Computed values

## ZrLiSi in P-6m2
DFT-LDA results
cell volume per atom: 15.4 A^3/atom

## CsRbGa2O4 in I-4
AM05 results
hole conductivity effective mass (directional harmonic mean): 2.402 m_0

## Si4Ge3Sn in Pm
WC results
computed band-gap energy: 0.00 eV

## ScPt2Zn in I4/mmm, #139
r2SCAN+SOC results
E_f: -1.02 eV atom⁻¹

## Cu2Au2SnPbO4 in C2, #5
GGA-PBEsol results
cell volume per atom: 15.4 A^3/atom

## Ba2CuSe3 in Immm, #71
optB88-vdW results
remark: without LO-TO splitting
highest Γ-point phonon frequency: 219 1/cm

## ZnSiN2 in I-42d
r²SCAN results
cell volume per atom: 10.2 A^3/atom

## Sr3MgO4 in Cmmm, #65
DD-r2SCANH results
computed band-gap energy: 6.13 eV